Simulation summary

(001)-oriented polar orthorhombic ZrO$_2$ (space group Pca2_1) between short-circuited titanium-terminated TiN(111) electrodes, 8 cation planes thick, rock-salt TiN strained to fit the film, abrupt single-domain model, polarization counted from cubic fluorite by PBEsol with a finer k-mesh on r2SCAN+rVV10 geometries (remark: the same calculation in HSE06 missed its lab check; a band edge is near the Fermi level in r2SCAN+rVV10, so carriers may spill into the film; electrons in the film probably pin an interface's barrier) -> electron injection barrier at the electrode to which the polarization points 0.26 eV
(001)-oriented ferroelectric KNbO$_3$ film (P4mm) sandwiched between short-circuited rhodium-terminated RhAl(001) electrodes, 16 cation planes thick, ending in NbO2 below and KO above, CsCl-type RhAl strained to fit the film, abrupt single-domain model, polarized toward the top interface, reached by spontaneous reversal from the opposite polarity by PBEsol on r2SCAN+rVV10 geometries (remark: the same calculation in HSE06 missed its lab check; the electrode is strained by up to 5.6%; sensitive to the k-mesh; carriers spilled into the film in r2SCAN+rVV10, so barriers and fields reflect a pinned band edge, not the interface) -> electron Schottky barrier height with polarization pointing away from the interface -0.08 eV, electron injection barrier at the electrode to which the polarization points -0.23 eV, φ$_{Bp}$ at the interface where P points from the electrode into the film 1.63 eV, Schottky barrier for holes Φ$_{Bp}$ (P toward the contact) 1.78 eV
HfN(001)/Pca2_1-Hf$_{0.5}$Zr$_{0.5}$O$_2$(001)/HfN(001) capacitor under short-circuit boundary conditions, 8 cation planes thick, ordered alloy, rock-salt HfN strained to fit the film, abrupt single-domain model, polarization counted from cubic fluorite by HSE06 band edges on the r2SCAN+rVV10 line-up (remark: this method missed its lab check; the film became distorted at an interface) -> electron Schottky barrier height with polarization pointing away from the interface 2.39 eV, electron injection barrier at the electrode to which the polarization points 1.40 eV, φ$_{Bp}$ at the interface where P points from the electrode into the film 3.36 eV, Schottky barrier for holes Φ$_{Bp}$ (P toward the contact) 4.35 eV
(001)-oriented polar orthorhombic Hf$_{0.5}$Zr$_{0.5}$O$_2$ (space group Pca2_1) between short-circuited titanium-terminated TiN(111) electrodes, 8 cation planes thick, ordered alloy, rock-salt TiN strained to fit the film, single domain, polarization counted from cubic fluorite, with Si in place of all the outermost cations at its top interface, polarized toward the top interface by r2SCAN+rVV10 (remark: the same calculation in HSE06 missed its lab check; an interface reacted) -> electron Schottky barrier height with polarization pointing away from the interface 0.84 eV, electron injection barrier at the electrode to which the polarization points 0.40 eV, φ$_{Bp}$ at the interface where P points from the electrode into the film 3.74 eV, Schottky barrier for holes Φ$_{Bp}$ (P toward the contact) 4.18 eV